MnFeP2 (Pmn21) | DFT (PBEsol) | DOS within ~0.4 eV of E_F 0.688 states/eV per atom | spin polarization around the Fermi energy -31.03 % | maximum spin magnetic moment on a single atom 0.720 μB
beta-tin-type InSb, (100) face, 14.5-Å-thick slab | r2SCAN+SOC | DOS within ~0.2 eV of E_F 0.443 states/eV per atom
Si2AsP, sheet | DFT (PBE) | nearest-neighbor distance averaged over all atoms 2.317 angstrom | separation of the outermost nuclei along the surface normal 4.800 angstrom | unit cell dimension a 3.616 angstrom | unit cell dimension b 20.96 angstrom | average distance from Si to its 4 nearest neighbors 2.351 angstrom
HfZrSe₂Te₂ (P2/m), ultrathin sheet, number of layers: 2 | r2SCAN meta-GGA | DOS within ~0.2 eV of E_F 0.091 states/eV per atom